Simulation summary

β-Ga₂O₃ (010) surface without adsorbates, surface Ga atom (bonded to 3 O, and to O of the adsorbate; 0.4 Å below the adsorbate-free surface's top heavy atom) beside intact adsorbed HCOOH, surface coverage 0.73 nm⁻²
functional: HSE06 ΔSCF on r2SCAN+rVV10 geometries
remark: its lab check passed, but had no case like this; the surface is metastable, as it has a lower form; at best metastable, as a reacted form is lower; a bond of the surface opens
core-level Ga 2p3/2 binding-energy shift (relative to the substrate's own line): 0.25 eV

pristine GaN (101̄0) facet, surface Ga atom (bonded to 3 N, and to O of the adsorbate; 0.1 Å below the adsorbate-free surface's top heavy atom) beside intact adsorbed hexafluoroacetylacetone (enol), surface coverage 1.01 nm⁻²
functional: PBEsol ΔSCF on r2SCAN+rVV10 geometries
remark: its lab check passed, but had no case like this; at best metastable, as a reacted form is lower
core-level Ga 2p3/2 binding-energy shift (relative to the substrate's own line): 0.41 eV

clean p(2×2)-reconstructed Si₀.₅Ge₀.₅(100) surface with asymmetric dimers, Ga atom (in C4H10Ga; bonded to 2 C, and to Ge of the surface) of reacted GaEt3 (split into C4H10Ga (on Ge) and C2H5 (on Si)), surface coverage 0.82 nm⁻²
functional: HSE06 ΔSCF on r2SCAN+rVV10 geometries
remark: not checked against measurements; one random arrangement of the alloy; other products may be lower
core-level Ga 2p3/2 binding-energy shift (relative to Ga bonded to 3 C in gaseous GaEt3): -0.84 eV

amorphous InGaZnO₄ surface at a coverage of 6.9 OH per nm², Ga atom (in CH3Ga; bonded to C, and to 3 O of the surface) of the adsorbed product of the step O-H* + O-GaMe2* → (O)2GaMe* + CH4 (earlier: GaMe3 binds at O-H and loses Me as CH4), surface coverage 0.86 nm⁻²
functional: r2SCAN ΔSCF on r2SCAN+rVV10 geometries
remark: its lab check passed, but had no case like this; one small patch, and a learned potential made the glass; the surface is metastable, as it has a lower form; the product may have lower forms
core-level Ga 2p3/2 binding-energy shift (relative to the substrate's own line): 0.51 eV
initial-state part of the Ga 2p3/2 shift (relative to the substrate's own line): 0.30 eV
final-state (screening) part of the Ga 2p3/2 shift (relative to the substrate's own line): 0.21 eV

fluorinated ZnO(101̄0) surface of wurtzite, 11.9 F per nm², Ga atom (in C2H6Ga; bonded to 2 C, and to F and O of the surface) of reacted GaMe3 (split into C2H6Ga (on F and O) and CH3 (on Zn)), surface coverage 0.75 nm⁻²
functional: PBEsol ΔSCF on r2SCAN+rVV10 geometries
remark: not checked against measurements; the surface is metastable, as it has a lower form; other products may be lower
core-level Ga 2p3/2 binding-energy shift (relative to Ga bonded to 3 C in gaseous GaMe3): 0.24 eV

hydroxylated α-Al₂O₃(0001) surface with 15.3 bridging OH groups per nm², Ga atom (in CH3Ga; bonded to C, and to 3 O of the surface) of the adsorbed product of the step O-H* + O-GaMe2* → (O)2GaMe* + CH4 (earlier: GaMe3 binds at O-H and loses Me as CH4), surface coverage 0.73 nm⁻²
functional: PBEsol ΔSCF on r2SCAN+rVV10 geometries
remark: not checked against measurements; the product may have lower forms
core-level Ga 2p3/2 binding-energy shift (relative to Ga bonded to 3 C in gaseous GaMe3): -2.00 eV